Calculated properties

Hg₂BeTe₃ (space group Cc, #9) was studied in DFT (r2SCAN), where its mass density equals 7.21 g cm⁻³, its formation energy ΔE_cp relative to the most competing phases equals 23 meV per atom and its atomisation energy per atom equals 2.19 eV per atom.

Within r2SCAN+rVV10, Gd₂AuBi₄ (space group P4̄m2, #115) is found to have an atomic volume of 28.7 A^3/atom.

Within r2SCAN+rVV10, Ti₂ON₂ (space group P1, #1) is found to have a total magnetic moment per atom of 0.00 μ_B/atom.

Mg₃ZnTe₄ (space group P4̄3m, #215) was studied in phonons at Γ and the response to a field (r2SCAN), where its ε_static as supplied to AMSET equals 8.1 and its effective polar-optical-phonon (POP) energy equals 31 meV.

Within r2SCAN+rVV10, SrRh2Sn2 (space group P4/nmm) is found to have a formation energy from the elements of -0.69 eV per atom.

Within DFT (r2SCAN), the (10-11) surface of TaGe2 (space group P6222) is found to have an electron work function of 4.56 eV.

Within hybrid DFT (HSE06), Nb₁₅MoO₄₀F (space group C2, #5) is found to have a computed bandgap of 3.30 eV.

Within DFT (r2SCAN), a (031) slab of VNi₂P₃ (space group Pnma, #62) (spin polarisation off) is found to have a γ_surf of 1.08 J m⁻².

Sr₂Mn₃O₈ (space group C2/m, #12) was studied in DFT (r2SCAN), where its G-modulus equals 54 GPa and its elastic modulus equals 143 GPa.

CdGaPS (space group R3m, #160) was studied in DFT (r2SCAN), where its ion-clamped dielectric constant (r²SCAN) equals 7.48.

Within DFT (r2SCAN), B₂CS (space group I4̄2d, #122) is found to have a formation energy from the elements of -0.23 eV per atom.

Within r2SCAN+rVV10, ScTe₂ (space group P3̄m1, #164) (temperature: 300) is found to have a four-phonon contribution to the total scattering rate of heat-carrying phonons at room temperature (BTE, r2SCAN) of 7.8 % and a phonon mean-free-path at a normalised accumulated thermal conductivity of 0.5 at room temperature (Peierls–Boltzmann equation, r²SCAN) of 36.9 nm.

Within DFT (r2SCAN), ScTi₄N₅ (space group C2/m, #12) is found to have a bulk modulus B of 275 GPa.

Within DFT (r2SCAN), the (001) surface of SmSbTe (space group P4/nmm) is found to have an electron work function of 5.48 eV.

Within DFT (r2SCAN), Sr₃CaO₄ (space group Cmmm, #65) is found to have a bulk modulus B of 98 GPa.

Within DFT (r2SCAN), a (010) slab of Ta₃Ru₄Cu (space group Pmmm, #47) is found to have a γ_surf of 2.65 J m⁻².